Simulation summary

## Sc$_3$CoAg$_2$ (space group Cmmm), (010) surface plane, thickness t = 13.7 Å
HSE12s results
theoretical bandgap energy: 0.00 eV

## Li$_2$BaAs$_2$ (space group I4/mmm), (100) surface plane, thickness t = 11.2 Å
HSE results
theoretical bandgap energy: 0.76 eV

## HCdOF, (010)-cut slab, roughly 11 angstroms thick, using the ordered phase's crystallographic axes, outermost fluorine atoms replaced by bromine
mTASK results
theoretical bandgap energy: 3.32 eV

## barium metagermanate (space group P2$_1$2$_1$2$_1$), (100) surface plane, thickness t = 4.6 Å
HSE results
theoretical bandgap energy: 5.45 eV